{"compound": "W2Ta2Sc3CsO16", "space_group": "No. 15", "method": "HSE", "net magnetic moment μ [Bohr magnetons per atom]": 0.00}
{"compound": "ZrCuCsSe2S", "space_group": "No. 63", "method": "r²SCAN", "net magnetic moment μ [Bohr magnetons per atom]": 0.00}